Simulation summary

At the HSE03 level, V₂Cu₃Pd₃ [C222, No. 21] (remark: not the ground state; doubtful: the cell and its end members may not have kept one structure) shows a VPd₃–VCu₃ mixing energy (I4/mmm endmembers as reference) of -189.4 meV atom⁻¹. According to r²SCAN, VCuPd₂ [F222, No. 22] (remark: doubtful: the cell and its end members may not have kept one structure) has a VPd₃–VCu₃ mixing energy (I4/mmm endmembers as reference) of -69.65 meV atom⁻¹.